First-principles data

1. V_In close to the interface of Al₂O₃ and In-terminated InP(001), 1.2 Å deep in InP, measured from interface 1 (upper cation-terminated (001) face of InP against Al₂O₃), 2 O + 2 P neighbours: HISS (remark: one site in one model; includes a wider rearrangement of the stack; not converged with the cell's size; the same calculation in HSE06 missed its lab check) +1/-1 trap level above the InP valence band edge 1.36 eV
2. α-cristobalite SiO2(101) with 4.9 single silanols per nm², Si atom (in a molecule with no bond to the surface; bonded to 3 H and N) of intact adsorbed SiH3(NMe2), coverage 0.61 per nm²: PBEsol ΔSCF on r2SCAN+rVV10 geometries (remark: not checked against measurements) core-level Si 2p3/2 binding-energy shift (relative to Si bonded to 3 H and N in gaseous SiH3(NMe2)) 0.09 eV
3. nitrogen-containing Σ = 7 (321)[-111] symmetrical tilt boundary in face-centred cubic Ir, interstitial solute, 1.21×10¹⁴ atoms/cm²: PBEsol with spin–orbit coupling + Landauer transport (remark: the same calculation in r2SCAN missed its lab check on pure metals' clean boundaries; may not be converged) RA_doped − RA_clean -0.020 fΩ m², specific resistance 0.723 fΩ m², 1 − T̄ (T̄ = mean electron transmission probability) 58.0 %, Landauer G/A 0.8026 ×10¹⁵ S/m²
4. beta-Si3N4 [P63/m], Si on N's site next to Si on N's site, charge +1, spin 1/2, on the N site with 3 Si at a mean 1.73 Å and the N site with 3 Si at a mean 1.73 Å, about C3 symmetry, nucleus: N with 3 Si at 1.78 Å, 2.94 Å from the atom with the most spin: DD-PBE0 on HSE06 geometries (remark: this charge is never the stable one) ¹⁴N isotropic hyperfine coupling constant 6.64 MHz, ¹⁴N anisotropic hyperfine constant b (A∥ = a + 2b) 2.92 MHz, ¹⁴N nuclear quadrupole coupling constant -1.54 MHz, Voronoi atomic spin population ρ 0.055 electrons
5. C in a subsurface interstitial site below the mixed Si–Ti terminated (131) face of C54-phase TiSi₂, axes chosen so that a < b < c, 1.4 carbon atoms per square nanometre, most stable site 2.15 to 4.3 Å down: r2SCAN+rVV10 on rescaled rev-vdW-DF2 geometries (remark: the same calculation in rev-vdW-DF2 missed its lab check on pure metals) C absorption energy relative to CH₄(g) − 2 H₂(g) (negative if exothermic) 3.01 eV, energy relative to adsorbed C 1.17 eV
6. reaction Ru(tmm)(CO)3* → Ru(CO)3* + tmm* on Ru(10-15) precovered with 2.4 tmm per nm², 1.69 nm² cell, tmm: trimethylenemethane: rev-vdW-DF2 (remark: this method missed its lab check on clean surfaces' barriers; a ligand is bound by another atom than usual; the barrier may be far too high, as the path may not begin at the reactant's lowest pose) E_a from the adsorbed reactant 0.64 eV
7. solid Pb(C9H16NS2)2 (C9H16NS2 has SMILES CCN(C(=S)[S-])C1CCCCC1), molecular crystal, sp. gr. P-1, Z(primitive) = 2: rev-vdW-DF2 (remark: this method missed its lab check on differences between like compounds) vibrational zero-point energy of the vapour relative to the solid -1.6 kJ/mol
8. an N dangling bond (backed by two Si) with S in place of the N near the interface of Si3N4 on the polar faces of GaN, 5.4 Å into the amorphous Si3N4 from interface 1, the Ga face, (0001), of GaN against Si3N4: TASK (remark: one site in one model; shallow levels aren't counted) stable charge state q at E_F = E_V (GaN) 1 e, q (E_F at GaN CBM) 0.00 e
9. ZrB₂ (zirconium diboride) [P6/mmm, #191], vanadium diffusing by the vacancy mechanism, at a Zr lattice site with a paired Zr vacancy, rich limits bounded by the pure elements or by spontaneously forming vacancies, no competing compounds included: optB86b-vdW on r2SCAN geometries (remark: the same calculation in r2SCAN missed its lab check; may not be converged with the cell's size; diffusion in real samples may be far faster) activation energy of diffusion with equilibrium vacancies, Zr-rich 10.59 eV, activation energy of diffusion with equilibrium vacancies, B-rich 7.43 eV
10. activated complex in the gas-phase protolytic reaction between GeCl₃F and HF that yields GeCl₂F₂ and HCl, reaction path with spin multiplicity 1: ωB97X-D3(BJ) interatomic distance R(H-Cl) of the incipient bond 1.58 Å, forming-bond H-Cl Mayer BO 0.46
11. Ge (Fd-3m) with Zn on 1.56% of the Ge sites (6.8×10²⁰ cm⁻³), periodic array of neutral dopants, at the undoped r2SCAN lattice, no spin-orbit coupling, conduction band edge taken at L: r2SCAN meta-GGA (remark: the same calculation in HSE06 missed its lab check) shift of the absorption edge to higher energy in the dopant-free host with the same number of holes in jellium 0.915 eV, m*_h,opt of the undoped host at matched carrier density with jellium compensation 0.319 m_0, bare plasma energy of the undoped host with the same number of holes in jellium 2.43 eV
12. Al on Ga's site near the interface of pseudomorphic Al0.25Ga0.75N on GaN(0001), 4.2 Å into the GaN from interface 2, the N face, (000-1), of GaN against Al0.25Ga0.75N, at a site bonded to 4 N: r2SCAN meta-GGA (remark: one site in one model; shallow levels aren't counted) charge state stable throughout the band gap of GaN 0.00 e
13. H-occupied O vacancy in amorphous In-Zn oxide with In:Zn = 5:1, site mean: HISS + transition-state theory with r2SCAN prefactors (remark: a learned potential made the glass; not checked against measurements; only 10 of 21 sites gave a value; in r2SCAN it would probably ionise first at most sites) order of magnitude (log10) of the per-second rate of the lowest-barrier H hop among the metals at 400 °C, charge state +1 1.0
14. amorphous phase of In-Ga-Zn-O with 1:3:6 cation stoichiometry, Zn atom (bonded to 4 O at 1.92 to 2.05 Å) (the lower in coupling of 2 such), pristine, quenched model 7: LAK on r2SCAN geometries (remark: such values missed their lab check; a learned potential made the glass; the sign means little, as η is near 1) C_Q (e²qQ/h) of ⁶⁷Zn 21.4 MHz
15. the aqueous oxidation of the Si-Ge bond of SiF3-Ge(SiH3)3 (a cluster model of SiGe) by HO2⁻, 3 further explicit waters, etchant at 1 mol/L, multistep oxidation: LC-ωPBE-D3(BJ)/SMD//B3LYP-D4 (remark: this method missed its lab check; ωB97M-V's barriers for Ge and SiGe are far above those from measured etch rates) effective activation Gibbs energy at 25 °C (maximum rise above the lowest preceding minimum, reactants included) 59.3 kJ/mol, lg(k/s⁻¹) per bond from Eyring theory at 25 °C and c(etchant) = 1 mol/L 2.4
16. slab of Si(111) whose top-layer atoms are each capped with one Br, etch step (*Si)3SiBr + HF(g) → (*Si)2SiBrF + *SiH (HF breaking the Si-Si back bond), computational cell spanning 1.15 nm² in the surface plane: HSE06-D3(BJ)//r2SCAN+rVV10 (remark: not checked against measurements; other bonds change too; the product probably lies well above its usual form) relative energy of the product (separated reactants = 0) 0.94 eV
17. In-Ga-O in the amorphous phase (In:Ga at. ratio 1:1), O atom (bonded to 3 In at 2.15 to 2.29 Å), pristine, quenched model 8: r2SCAN with semicore states (remark: such values missed their lab check; a learned potential made the glass) ¹⁷O quadrupolar coupling constant C_Q 3.57 MHz
18. Pca2₁ ZrO₂ with 6.25% Mg on cation sites, compensated by vacancies on 3.12% of O sites, coherent with the (111) plane of the polar phase at +2% biaxial strain, in its own most stable orientation, one SQS supercell (Zr₃₀Mg₂O₆₂): r2SCAN+rVV10 (remark: not checked against measurements; the best-oriented polar phase is strongly distorted) E − E(monoclinic film) -20.5 meV per formula unit
19. amorphous In-Zn oxide (In:Zn = 1:1), O atom (neighbours Zn at 1.97 Å (which has 4 O), In at 2.09 Å (4 O), In at 2.16 Å (6 O), Zn at 2.23 Å (4 O); 2.84 Å from the defect) at an O vacancy (charge 0; the missing O was bonded to 3 In; nearest metals In at 2.0 Å, In at 2.3 Å, In at 2.6 Å, Zn at 3.2 Å and Zn at 3.3 Å): r2SCAN ΔSCF (remark: not checked against measurements; a learned potential made the glass; it may ionize in a larger cell) O 1s core-level binding energy shift relative to the O average in the defect-free film 0.10 eV
20. reaction cyclo[C(CCH2)CCHCHCH]* → cyclo[CCCHCHCH]* + CH2C* on Co/Si-terminated CoSi2(110): harmonic transition-state theory on optB88-vdW//rev-vdW-DF2 (remark: the same calculation in rev-vdW-DF2 missed its lab check on barriers; the surface itself rearranges; the barrier may be too low, as DFT didn't follow the whole path) log10 of the backward rate constant in site⁻¹ s⁻¹ at 300 °C and unit coverages 1.0
21. Pd₂Si (palladium silicide) [P-62m, #189], Fe₂P prototype, [10-10] tensile loading, all other stresses zero: RPBE (remark: past the first instability in r2SCAN) true tensile stress σ at ε = 5% 4.27 GPa, true tensile stress σ at ε = 7.5% 5.93 GPa, true tensile stress σ at ε = 10% 7.32 GPa, true tensile stress σ at ε = 12.5% 7.96 GPa, true tensile stress σ at ε = 15% 8.61 GPa, true tensile stress σ at ε = 17.5% 9.49 GPa
22. m-zirconium oxide, pair made of a substitutional Sr impurity at the Zr site and an O vacancy, charge -1, spin 1/2, on the O site with 3 Zr at a mean 2.09 Å, about C1 symmetry, nucleus: Zr with 6 O at 2.00 to 2.28 Å, 3.59 Å from the atom with the most spin: HSE06 hybrid DFT (remark: hardly checked against measurements for such a metal; the orbital term is left out, and may be large; the isotropic part lacks core polarization) ⁹¹Zr anisotropic hyperfine coupling constant b (A∥ = a + 2b) -13.4 MHz
23. CaSi₂ (calcium disilicide) [R-3m, #166], pair made of the Cl interstitial and a Ca vacancy: RPBE (remark: not checked against measurements) relative formation energy of Cl (most stable site = 0) under extreme Ca-rich conditions, at which a native defect forms at no energy cost 2.23 eV, relative formation energy of Cl (most stable site = 0) under extreme Si-rich conditions, at which a native defect forms at no energy cost 0.00 eV, formation energy relative to the most stable Cl site, at the midpoint of the chemical potential range 0.54 eV
24. Ga-Zn-O in the amorphous phase (Ga:Zn at. ratio 2:1), O atom (bonded to 3 Ga; to 2 Ga and 1 Zn without the defect; 1.69 Å from the defect) at an O vacancy (charge +2; the missing O was bonded to 2 Ga and 1 Zn; nearest metals Ga at 1.9 Å, Ga at 2.0 Å, Zn at 2.0 Å, Zn at 3.2 Å and Ga at 3.3 Å): HSE06 on r2SCAN geometries (remark: such values missed their lab check; a learned potential made the glass; includes a lasting rearrangement of the glass) ¹⁷O quadrupolar coupling constant C_Q 4.80 MHz
25. amorphous phase of In-Ga-Zn-O with 2:1:3 cation stoichiometry, In atom (with a share of the trapped electrons; neighbours O at 2.08, 2.22, 2.26, 2.45 and 2.46 Å; nearest metal Zn at 2.58 Å; 4.91 Å from the defect) at interstitial H (charge -1; as a hydroxyl; nearest metals Zn at 2.4 Å, Ga at 2.4 Å, Zn at 2.4 Å, Zn at 2.7 Å and Ga at 3.1 Å): r2SCAN meta-GGA (remark: such values missed their lab check, which had only other elements; a learned potential made the glass; it may ionize in a larger cell; metals trap two of the electrons, and in HSE06 such forms are almost never as stable as charge +1) C_Q(¹¹⁵In) -415 MHz, η (EFG) 0.82
26. hexagonal lanthanum(III) oxide [P-3m1, #164], pair made of a substitutional Si impurity at the La site and an O vacancy, q = +2, S = 1/2, 6-fold coordinated O site with a mean La–O distance of 2.73 Å, approximate Cs symmetry: HSE06 hybrid DFT net unpaired spin on all lanthanum atoms combined 0.71 electrons, net unpaired spin on all oxygen atoms combined 0.29 electrons, net unpaired spin on all silicon atoms combined 0.00 electrons
27. GaN (gallium(III) nitride), pair made of a substitutional Li impurity at the Ga site and a substitutional O impurity at the N site, charge 0, spin 1/2, about Cs symmetry, nucleus: Ga with 4 N at 1.94 to 1.95 Å, 4.38 Å from the atom with the most spin, mean of 2 alike: HSE06 hybrid DFT (remark: the isotropic part lacks core polarization) gallium-69 hyperfine parameter along the principal axis of weakest coupling -5.61 MHz, intermediate-magnitude principal value of the ⁶⁹Ga hyperfine tensor -7.88 MHz, gallium-69 hyperfine parameter along the principal axis of strongest coupling -8.20 MHz
28. Ru(CH₃NC(CH₃)NCH₂) surface species on RuAl(110) whose outermost layer consists of Al and Ru atoms: rev-vdW-DF2 q_Bader(ads) -1.12 e, change in work function due to adsorption of one adsorbate per 1.01 nm² -1.43 eV, harmonic ν_max of the adsorbate 3067 1/cm
29. cubic yttrium(III) oxide [Ia-3, #206], pair made of a substitutional N impurity at the O site and a substitutional N impurity at the O site, charge +3, spin 1/2, about C1 symmetry, nucleus: Y with 5 O at 2.15 to 2.31 Å and 1 N at 2.62 Å, 3.35 Å from the atom with the most spin: PBEsol on HSE06 geometries Voronoi atomic spin population ρ 0.017 electrons
30. wurtzite AlN [P63mc], Ge on Al's site next to Zr on Al's site, charge +1, spin 1/2, about Cs symmetry, nucleus: Zr with 5 N at 2.04 to 2.71 Å, part of the defect and with the most spin: PBEsol on HSE06 geometries (remark: hardly checked against measurements for such a metal; this charge is never the stable one; the orbital term is left out, and may be large; the isotropic part lacks core polarization) ⁹¹Zr anisotropic hyperfine coupling constant b (A∥ = a + 2b) 18.3 MHz
31. bare Pt(111) surface, C atom (in CO; bonded to O, and to 3 Pt of the surface) of the adsorbed product of the step Ni(CO)4 → Ni(CO)3* + CO*, coverage 0.94 × 10¹⁴ cm⁻²: RPBE ΔSCF on r2SCAN+rVV10 geometries (remark: not checked against measurements; the program warned about the relaxation's electronic state; the product may have lower forms) C 1s BE shift (adsorbate-free surface WF added, ref. C bound to O and Ni in Ni(CO)₄ gas) -2.43 eV
32. the transition state of the gas-phase ligand exchange SiH(CH3)3 + SiH4 → SiH2(CH3)2 + SiH3CH3, singlet path: ωB97X-D3(BJ) absolute value of the imaginary frequency 478 1/cm, internuclear distance R(Si–Si) of the extra bond between the two reacting species 2.61 Å, Mayer bond order of the additional Si–Si bond between the two reactants 0.32, net Hirshfeld charge on the first reactant moiety 0.10 e